DFT results

[r2SCAN+rVV10] unsupported 6-cation-layer HfO2 (-111) slab cleaved from the monoclinic P21/c phase, bare, doped with 2 Y for Hf and 1 O vacancy per 44 Å² cell, dopants in the outermost cation layer (remark: not checked against measurements): average effective coordination number of Y = 5.45, mean distance from Y to its bonded neighbours = 2.253 angstrom, mean QTAIM charge of Y = 2.24 e, shortest Y–Y distance = 3.48 angstrom, smallest separation between yttrium and a vacant oxygen site = 2.12 angstrom, mean bond-vector change far from the dopant atoms = 0.01 angstrom